NaTaO3 (space group R-3)
functional: PBE
electron effective mass m*: 2.01 m₀

alpha-gallium(III) arsenate, +2% biaxial strain in the (0001) plane, other dimensions held
functional: PBE
remark: doubtful
hole effective mass (harmonic mean over directions): 5.234 m₀

MgZrO3 (magnesium zirconium trioxide) (space group No. 8)
functional: r2SCAN
distance from zirconium to the closest atom in its first coordination shell: 1.988 Å
largest Zr–ligand distance in the first coordination shell: 2.302 Å

CoNi2Si6 (space group I4/mmm)
functional: LDA
lattice parameter a: 3.760 Å
unit cell dimension c: 15.96 Å
calculated density: 5.077 g/cc
average nearest-neighbour interatomic distance: 2.290 Å